When tetragonal F4LaTl [P4/mmm] is calculated with r2SCAN, of the electrons alone, at long wavelengths, the refraction index is 1.666 and the optical birefringence is 0.003.
When K3ScV2O8 [P-3m1] is calculated with r2SCAN, of the electrons alone, at long wavelengths, the refraction index is 1.833 and the optical birefringence is 0.029.
We ran r2SCAN, of the electrons alone, at long wavelengths on Ra2ZnTeO6 [Fm-3m] and found that its refraction index is 2.119 and its optical birefringence is 0.000.
We ran r2SCAN, of the electrons alone, at long wavelengths on rhombohedral lead zirconate [R3c] and found that its refraction index is 2.346 and its optical birefringence is 0.053. In experiments on PbZrO3 (Pbam), the refractive index is 2.18 (at 589 nm, middle principal value).
We ran r2SCAN, of the electrons alone, at long wavelengths on monoclinic Al3F12KNa2 [C2] and found that its refraction index is 1.321 and its optical birefringence is 0.007.
We ran r2SCAN, of the electrons alone, at long wavelengths on triclinic ordered Zr0.75Ti0.25O2 [P1] and found that its refraction index is 2.269 and its optical birefringence is 0.101.
When Sr3Ga2N4 [C2/c] is calculated with r2SCAN, of the electrons alone, at long wavelengths, the refraction index is 2.413 and the optical birefringence is 0.096.
We ran r2SCAN, of the electrons alone, at long wavelengths on monoclinic lead formate [P21/c] and found that its refraction index is 1.763 and its optical birefringence is 0.178.
We ran PBE, of the electrons alone on tetragonal sodium bismuth fluoride [P4/mmm] and found that its refraction index is 1.667 and its optical birefringence is 0.182.
When Sr2CdWO6 [P21/c] is calculated with r2SCAN, of the electrons alone, at long wavelengths, the refraction index is 2.083 and the optical birefringence is 0.016.
We ran r2SCAN, of the electrons alone, at long wavelengths on monoclinic potassium azide [C2/m] and found that its refraction index is 1.556 and its optical birefringence is 0.391. As measured, KN3 (I4/mcm) has a size of the birefringence of 0.14 (at 589 nm, approximate value).
We ran r2SCAN, of the electrons alone, at long wavelengths on triclinic B2BiO6Sm [P-1] and found that its refraction index is 2.003 and its optical birefringence is 0.024.
We ran r2SCAN, of the electrons alone, at long wavelengths on monoclinic sodium carbonate [C2/c] and found that its refraction index is 1.508 and its optical birefringence is 0.144. When Na2CO3 (phase not stated) is measured, the refractive index is 1.535 (at 589 nm, anisotropic crystal).
We ran r2SCAN, of the electrons alone, at long wavelengths on monoclinic F6KLuRb2 and found that its refraction index is 1.418 and its optical birefringence is 0.004.
When monoclinic KLiNa2O8S2 [C2/c] is calculated with r2SCAN, of the electrons alone, at long wavelengths, the refraction index is 1.529 and the optical birefringence is 0.005.
We ran r2SCAN, of the electrons alone, at long wavelengths on pyrite-type PtP2 [Pa-3] and found that its refraction index is 4.150 and its optical birefringence is 0.000.
We ran r2SCAN, of the electrons alone, at long wavelengths on PrGaO3 [Pnma] and found that its refraction index is 2.126 and its optical birefringence is 0.041.
When orthorhombic CCuLiN2 [Cmme] is calculated with r2SCAN, of the electrons alone, at long wavelengths, the refraction index is 1.977 and the optical birefringence is 0.309.
We ran r2SCAN, of the electrons alone, at long wavelengths on beta-PbO [Pbcm] and found that its refraction index is 2.386 and its optical birefringence is 0.209. In the lab, PbO (Pbcm) shows a refractive index of 2.61 (massicot, at 589 nm) and a size of the birefringence of 0.2 (massicot).
We ran PBEsol, of the electrons alone, at long wavelengths on cubic Al3B4Li3O12 [I-43d] and found that its refraction index is 1.520 and its optical birefringence is 0.000.
We ran r2SCAN, of the electrons alone, at long wavelengths on monoclinic silver hexacyanoiridate [Cm] and found that its refraction index is 1.702 and its optical birefringence is 0.287.
When wolframite indium niobate is calculated with r2SCAN, of the electrons alone, at long wavelengths, the refraction index is 2.199 and the optical birefringence is 0.106.
We ran r2SCAN, of the electrons alone, at long wavelengths on monoclinic AgNaS4Y2 [P2/m] and found that its refraction index is 2.392 and its optical birefringence is 0.143.
When orthorhombic B3Ca4KO9 [Amm2] is calculated with r2SCAN, of the electrons alone, at long wavelengths, the refraction index is 1.729 and the optical birefringence is 0.079.
When hexagonal As3ClO12Sr5 [P63/m] is calculated with r2SCAN, of the electrons alone, at long wavelengths, the refraction index is 1.726 and the optical birefringence is 0.001.
When monoclinic GeLi2O4Sn [C2] is calculated with r2SCAN, of the electrons alone, at long wavelengths, the refraction index is 2.045 and the optical birefringence is 0.140.
When rhombohedral AsO6Re [R-3] is calculated with r2SCAN, of the electrons alone, at long wavelengths, the refraction index is 2.672 and the optical birefringence is 0.055.
When KTaP2O6(P2O7) [P212121] is calculated with r2SCAN, of the electrons alone, at long wavelengths, the refraction index is 1.654 and the optical birefringence is 0.030.
We ran r2SCAN, of the electrons alone, at long wavelengths on monoclinic Ca8F12O40Si19 [P2] and found that its refraction index is 1.529 and its optical birefringence is 0.007.
When rhombohedral lithium thioantimonite [R3m] is calculated with r2SCAN, of the electrons alone, at long wavelengths, the refraction index is 2.221 and the optical birefringence is 0.145.
We ran r2SCAN, of the electrons alone, at long wavelengths on rhombohedral CaHf3O8Rb2 [R-3m] and found that its refraction index is 1.769 and its optical birefringence is 0.256.
When tetragonal Cs2NaO8Ta [I-42m] is calculated with r2SCAN, of the electrons alone, at long wavelengths, the refraction index is 1.646 and the optical birefringence is 0.017.